{"compound": "orthorhombic Cr₂GeC (chromium germanium carbide)", "space_group": "Pmmn, #59", "method": "r²SCAN", "formation energy [eV/atom]": 0.08}
{"compound": "hexagonal La₆Cs₂Te₉", "space_group": "P6₃/mcm, #193", "method": "r2SCAN+rVV10", "bulk modulus [GPa]": 27}
{"compound": "monoclinic MnNb₂O₆ (manganese niobate)", "space_group": "P2₁/c, #14", "method": "HSE06", "calculated least direct gap [eV]": 3.92}
{"compound": "tetragonal ScLaGeTe", "space_group": "P4₂/mmc, #131", "method": "r²SCAN", "net magnetic moment [μB/atom]": 0.00}
{"compound": "CaMnTeO6", "space_group": "P312", "method": "r2SCAN+U", "net magnetic moment [μB/atom]": 0.00}
{"compound": "rhombohedral perovskite AlBiO₃", "method": "HSE06", "volume [Å³/atom]": 11.1}
{"compound": "orthorhombic Cs₂ZrO₃ (cesium zirconate)", "space_group": "Cmcm, #63", "method": "r2SCAN+rVV10", "shear modulus [GPa]": 11, "Young's modulus [GPa]": 29}
{"compound": "trigonal Sr₇Na₂O₈", "space_group": "P-3m1, #164", "method": "r2SCAN+rVV10", "formation energy [eV/atom]": -2.74}
{"compound": "BaZnO2", "space_group": "P3121", "system": "(11-22) surface", "method": "r²SCAN", "surface energy [J/m2]": 0.93}
{"compound": "Tm3Bi13O24", "space_group": "P1", "system": "(100) surface", "method": "r²SCAN", "remark": "perhaps lowered by a distortion", "surface energy [J/m2]": 0.53}
{"compound": "monoclinic In₃AsSe₃", "space_group": "Cm, #8", "method": "HSEsol", "net magnetic moment [μB/atom]": 0.00}
{"compound": "monoclinic AlGa₂Rb₃Te₆", "space_group": "C2/c, #15", "method": "HSE06", "calculated least direct gap [eV]": 2.48}
{"compound": "La7Sc8ThO24", "space_group": "Pm", "method": "r²SCAN", "net magnetic moment [μB/atom]": 0.00}
{"compound": "Be12GeSi8B3C9N3", "space_group": "P31m", "method": "HSE06 with spin-orbit coupling", "narrowing of HSE06's band gap by spin-orbit coupling [eV]": 0.02}
{"compound": "Ga13SbAs7P7", "space_group": "R3", "method": "HSE06", "formation energy [eV/atom]": -0.36}
{"compound": "orthorhombic PdMn₄", "space_group": "Immm, #71", "method": "r²SCAN", "volume [Å³/atom]": 14.8}